Computed values

Within PBE0-D3(BJ) on r²SCAN+rVV10 geometries, the reaction Si-N + CH3OH → Si-OCH3 + H-N of one molecule with one Si-N bond in a-SiCN:H (39 at.% H, Si₃₆N₂₂C₂₈H₅₄) (one representative bond, length 1.72 Å, reacting Si center with 2 N and 2 C neighbors, departing N with 3 Si at 113° and 121° relative to the bond) (remark: the glass is a bond-switching model; the attacked bond doesn't fully break) is found to have a calculated gap of the cell at Γ (at the transition state) of 5.48 eV and a calculated gap of the cell at Γ (in the product) of 5.38 eV.
The reaction Si-CH3 + NH3 → Si-NH2 + CH4 of one molecule with one Si-CH3 bond in organosilicate glass (SiCOH) with CH3/Si = 1 (Si₂₂C₂₂O₃₃H₆₆ model) (single typical site: bond length 1.84 Å, Si under attack with 3 O and 1 C neighbors, departing C with 3 H and 1 Si neighbors and angles to the bond of 109°, 111° and 113°) was studied in PBE0-D3(BJ) on r²SCAN+rVV10 geometries (remark: the glass is a bond-switching model), where its calculated gap of the cell at Γ (before the molecule comes) equals 7.66 eV, its calculated gap of the cell at Γ (with the molecule beside it, before it reacts) equals 7.30 eV, its calculated gap of the cell at Γ (at the transition state) equals 5.53 eV and its calculated gap of the cell at Γ (in the product) equals 7.33 eV.
Within PBE0-D3(BJ) on r²SCAN+rVV10 geometries, the reaction B-C + NH3 → B-NH2 + H-C of one molecule with one B-C bond in amorphous Si₂₈B₂₄N₅₄C₈H₁₀ cell representing SiBCN with 8 at.% H (for a single B–C bond of 1.62 Å chosen as representative, the attacked B having 2 N and 1 C nearest neighbours and the leaving C having 3 B and 1 Si, at 104°, 113° and 133° to the bond) (remark: the glass is a bond-switching model; this glass's gap and easiest reactions may be those of defects) is found to have a calculated gap of the cell at Γ (before the molecule comes) of 4.09 eV, a calculated gap of the cell at Γ (with the molecule beside it, before it reacts) of 4.46 eV, a calculated gap of the cell at Γ (at the transition state) of 4.07 eV and a calculated gap of the cell at Γ (in the product) of 4.05 eV.
Within PBE0-D3(BJ) on r²SCAN+rVV10 geometries, the reaction B-O + HCl → B-Cl + H-O of one molecule with one B-O bond in borophosphosilicate glass with three B and two P to 14 Si (modelled as Si28B6P4O75) (at one 1.36 Å bond picked as typical, with the attacked B bonded to 3 O, and the leaving O to 1 B and 1 Si at an angle of 137° to the bond) (remark: the glass is a bond-switching model) is found to have a calculated gap of the cell at Γ (before the molecule comes) of 7.73 eV and a calculated gap of the cell at Γ (with the molecule beside it, before it reacts) of 7.81 eV.